DFT results

## ZnTiSiO5 (Cc)
r2SCAN results
remark: signs depend on the cell's orientation
piezoelectric strain constant d31: -2.5 pC/N
piezoelectric strain constant d32: 2.2 pC/N
piezoelectric strain constant d33: -9.2 pC/N
piezoelectric strain constant d35: 11.4 pC/N

## AuSiAs (C2)
r2SCAN results
remark: signs depend on the cell's orientation
piezoelectric strain constant d14: -0.7 pC/N
piezoelectric strain constant d16: 3.3 pC/N
piezoelectric strain constant d21: 0.3 pC/N
piezoelectric strain constant d22: 0.7 pC/N
piezoelectric strain constant d23: -1.0 pC/N
piezoelectric strain constant d25: -2.6 pC/N

## ThPtGa (P-62m)
PBEsol with spin–orbit coupling results
high-energy cut-off of the phonon spectrum: 23 meV

## BaSi7N10 (Pc)
r2SCAN results
maximum phonon frequency: 1227 1/cm
maximum ωLO(Γ): 1227 1/cm
phonon band center: 580 1/cm
Debye temperature from the first moment of the phonon density of states: 1112 K
largest gap in the vibrational density of states (VDOS): 34 1/cm
vibrational energy at 0 K: 107.8 meV atom⁻¹

## Al2Si4O10(O2) (P-1), at 300 K
r2SCAN+rVV10 results
κ-weighted median phonon group velocity for transport along the most conductive direction: 3.7 km/s
median phonon scattering time for heat-carrying modes in the direction of best heat conduction: 8.5 ps

## Mg(H2PO4)2·4H2O (P-1), mobile electrons
r2SCAN with spin–orbit coupling results
absolute Seebeck coefficient S(T = 300 K) at doping level N = 1e+18 cm⁻³: -406 μV/K
absolute Seebeck coefficient S(T = 300 K) at doping level N = 1e+19 cm⁻³: -215 μV/K
absolute Seebeck coefficient S(T = 300 K) at doping level N = 1e+20 cm⁻³: -68 μV/K

## ordered AgIn0.5Al0.5Se2 (I-4), at 300 K
r2SCAN+rVV10 results
cutoff frequency for 50% of the phonon heat transport: 32 1/cm
cutoff frequency for 90% of the phonon heat transport: 89 1/cm

## ordered GaSb0.25As0.75 (P-43m)
r2SCAN results
conduction band edge slope dE_c/dT at room temperature with fixed lattice parameters: -0.09 meV/K
zero-point shift ΔE_CBM excluding lattice expansion: -11 meV
CBM renormalization at room temperature without thermal expansion: -32 meV